Relaxed structures from a DFT study of the aqueous cleavage of the Si-N bond of Si(CH3)3-NHSiH3 (a cluster model of SiCN) by HF with HCl; 3 further explicit waters, its parts already together

They can include metastable forms and fragments. Learned potentials proposed many of the starting structures.

The reactants' complex (3 C, 1 Cl, 1 F, 21 H, 1 N, 3 O and 2 Si atoms, singlet), relaxed in B3LYP-D4 in a continuum of water:
32
pbc="F F F"
C -2.391 0.527 2.014
Si -1.093 -0.654 1.416
C -0.213 -1.544 2.784
C -1.686 -1.783 0.071
N 0.205 0.395 0.598
Si 0.966 1.801 1.456
F 2.255 -1.269 -0.242
Cl -1.004 1.861 -1.936
O 2.086 2.058 -2.521
O 2.229 -0.632 -2.513
O -0.335 -0.916 -3.259
H -2.78 1.145 1.189
H -3.233 -0.045 2.438
H -2.009 1.196 2.802
H 0.177 -0.845 3.541
H 0.625 -2.142 2.394
H -0.917 -2.229 3.286
H -2.154 -1.216 -0.748
H -2.436 -2.482 0.478
H -0.855 -2.376 -0.344
H -0.209 0.784 -0.289
H 2.053 2.289 0.586
H -0.091 2.811 1.641
H 1.479 1.295 2.744
H 0.969 -0.248 0.28
H 2.511 2.46 -1.747
H 1.119 2.113 -2.333
H 2.26 -0.99 -1.298
H 1.307 -0.82 -2.847
H 2.284 0.365 -2.519
H -0.648 -0.049 -2.905
H -0.474 -0.86 -4.217

The products' complex (3 C, 1 Cl, 1 F, 21 H, 1 N, 3 O and 2 Si atoms, singlet), relaxed in B3LYP-D4 in a continuum of water:
32
pbc="F F F"
C -2.634 0.249 -0.215
Si -1.61 -1.292 -0.093
C -2.449 -2.789 -0.794
C -0.909 -1.569 1.602
N 2.119 0.119 0.224
Si 3.288 -0.758 1.301
F -0.279 -1.024 -1.07
Cl 3.449 1.551 -2.218
O 0.322 1.413 -2.537
O -0.474 3.264 -0.689
O 0.604 2.071 1.509
H -2.083 1.121 0.17
H -3.554 0.134 0.381
H -2.926 0.452 -1.259
H -2.778 -2.612 -1.831
H -1.778 -3.663 -0.783
H -3.339 -3.034 -0.19
H -0.372 -0.677 1.961
H -0.211 -2.423 1.608
H -1.722 -1.788 2.314
H 1.42 -0.502 -0.211
H 4.218 0.272 1.801
H 2.49 -1.37 2.379
H 3.96 -1.764 0.457
H 1.569 0.863 0.738
H 2.606 0.608 -0.576
H 0.098 0.552 -2.143
H 1.308 1.455 -2.499
H -0.229 2.607 -1.39
H -1.443 3.249 -0.659
H 1.154 2.727 1.961
H 0.187 2.558 0.75
